Simulation summary

Within r2SCAN with HSE06 band edges, Gd on Zr's site in HfZrO4 [P-4m2] (remark: further charges may be stable; 4f levels left out) is found to have an E_c − ε(+/-) of 5.00 eV.

O vacancy in Hf2ON2 [P1] (site 1a at 0.56 0.03 0.78, in the growth that favours it most) was studied in r2SCAN with HSE06 band edges (remark: further charges may be stable), where its energy of formation for net charge +2 with the electron chemical potential at the VBM equals -1.60 eV, its energy of formation for net charge +1 with the electron chemical potential at the VBM equals 0.03 eV and its energy of formation for net charge 0 with the electron chemical potential at the VBM equals 2.15 eV.

A H interstitial adjacent to a H interstitial in m-ZrO2 was studied in r2SCAN meta-GGA, where its ε(2+/0) − E_v equals 2.71 eV and its ε(0/2-) − E_v equals 3.73 eV.

Ho at the Sr position in cubic KSrCoH6 [F-43m, No. 216] (in equilibrium with the phases into which the crystal would decompose) was studied in r2SCAN with HSE06 band edges (remark: further charges may be stable), where its energy of formation for net charge +1 with the electron chemical potential at the VBM equals -2.31 eV.

triclinic C6H18CoHgN4Sb2Se5 [P-1, No. 2] was studied in HSE06 hybrid DFT, where its calculated energy band gap of an isolated layer equals 2.19 eV.

a (100)-oriented orthorhombic SrCu2S2 surface [Pnma, No. 62] (top layer half a layer of Sr, then S, from the bulk band edges) was studied in r2SCAN meta-GGA, where its conduction band minimum below the vacuum level equals 2.17 eV.

A native Ge interstitial in alpha-GeS (in the growth that favours it most) was studied in r2SCAN+rVV10 with HSE06 band edges (remark: further charges may be stable), where its ΔH_f (E_F = E_VBM + E_g/2) equals 2.57 eV.

Interstitial H in YIn3S6 [P21/m] was studied in DD-RSH-CAM, where its ε(+/0) − E_v equals 2.16 eV and its E_c − ε(+/0) equals 0.00 eV.

a (001)-oriented tetragonal Y4Si2O7S3 surface [I4_1/amd, No. 141] (top layer half a layer of S, then 4 O) was studied in r2SCAN meta-GGA, where its calculated energy gap at the surface equals 2.97 eV.

a (110)-oriented tetragonal Cs2CrCl4 surface [I4/mmm, No. 139] (top layer half a layer of Cl, then Cs2CrCl2) was studied in r2SCAN+rVV10, where its sphere-integrated magnetic moment of the topmost chromium atoms equals 3.36 μ_B.

Within r2SCAN meta-GGA, a (11-1)-oriented monoclinic HgCdO2 surface [C2/m, No. 12] (top layer O, then HgCd) is found to have a surface energy per unit area of 0.42 J/m2.

Within r2SCAN+rVV10 with HSE06 band edges, Sb at the Se position in monoclinic InSe [C2/m, No. 12] (remark: further charges may be stable) is found to have an ε(3+/+) − E_v of 0.04 eV, an E_c − ε(3+/+) of 1.54 eV, an ε(+/-) − E_v of 0.32 eV and an E_c − ε(+/-) of 1.26 eV.

a (0001)-oriented hexagonal Ba3CrN3 surface [P6_3/m, No. 176] (top layer Ba3CrN3, then Ba3CrN3) was studied in r2SCAN meta-GGA, where its surface energy per unit area equals 0.59 J/m2.

Within HSE06 hybrid DFT, Al on Hf's site next to La on Hf's site in HfO2 [Pca21] (remark: the host may rearrange around Al_Hf–La_Hf(0)) is found to have a metastable ε(0/-) − E_v of 1.86 eV and a metastable E_c − ε(0/-) of 4.23 eV.

Within r2SCAN with HSE06 band edges, Be at the B position in orthorhombic CuBSe2 [Pna2_1, No. 33] is found to have an ε(0/-) − E_v of 0.07 eV and an E_c − ε(0/-) of 2.54 eV.

Within r2SCAN meta-GGA, a (100)-oriented L12 NbRh3 surface (top layer 2 Rh, then NbRh) is found to have a work function φ of 4.52 eV.

Within r2SCAN+rVV10, the (100) surface of Ba3Sn2P4 [P21/c] (ending in Ba (out of BaSn) over half a plane of P, half a plane of P, Sn, 2 Ba, Sn (out of BaSn) and P) (remark: The ionisation energy lies outside the usual range, so it may be wrong) is found to have an outward relaxation of surface Ba atoms relative to the slab center of -0.50 angstrom.

Within HSE06 hybrid DFT, a F interstitial adjacent to a native C interstitial in 4H-SiC is found to have an ε(-/2-) − E_v of 2.66 eV, an E_c − ε(-/2-) of 0.48 eV, an ε(2-/3-) − E_v of 3.13 eV and an E_c − ε(2-/3-) of 0.01 eV.

Within r2SCAN+rVV10 with HSE06 band edges, a H interstitial in tetragonal Hg4BeSe5 [I-4, No. 82] (in the growth that favours it most) is found to have an energy of formation for net charge +1 with the electron chemical potential at the VBM of 0.66 eV and an energy of formation for net charge 0 with the electron chemical potential at the VBM of 1.27 eV.

Within r2SCAN with HSE06 band edges, N on O's site in Na2LuMoO4(PO4) [Ibca] (site 16f at 0.04 0.13 0.77) (remark: further charges may be stable) is found to have a zero-phonon line (ZPL) for electron capture at q = 0 of 3.12 eV, a reorganization energy for electron capture by the q = 0 defect of 1.39 eV, an average phonon energy for electron capture in charge state 0 of 75 meV, a classical nonradiative multiphonon (NMP) barrier for electron capture in charge state 0 of 0.54 eV, an emission peak energy for radiative electron capture in charge state 0 of 1.73 eV and an emission FWHM at 300 K for electron capture in charge state 0 of 0.80 eV.

Within r2SCAN with HSE06 band edges, Co at the Sn position in beta-NaFeO2-type MgSnN2 is found to have a FWHM at 300 K of the luminescence from hole capture by a centre of charge -1 of 0.38 eV.

Within r2SCAN meta-GGA, the (10-10) surface of CaGa2As2 [P63/mmc] (ending in Ga (out of GaAs) over As (out of GaAs) and Ca) is found to have a mean of the two principal surface stresses (tension positive) of 0.6 N/m.

A native Cd interstitial in triclinic Cd2B2O5 [P-1, No. 2] was studied in r2SCAN with HSE06 band edges (remark: further charges may be stable), where its zero-phonon line (ZPL) for hole capture at q = 0 equals 3.14 eV, its Franck–Condon shift for hole capture at charge 0 equals 0.99 eV, its average phonon energy for hole capture in charge state 0 equals 50 meV, its Huang–Rhys factor (lower bound) for hole capture in the 0 charge state equals 19.8, its classical barrier height E_b for nonradiative h⁺ capture at q = 0 equals 1.17 eV and its emission peak energy for radiative hole capture in charge state 0 equals 2.15 eV.

Within r2SCAN with HSE06 band edges, N on O's site in RbBe2P3O10 [C2/c] (site 8f at 0.05 0.27 0.65) is found to have a no. of unpaired e⁻ (charge +1) of 0.00, a no. of unpaired e⁻ (charge 0) of 1 and a no. of unpaired e⁻ (charge -1) of 0.00.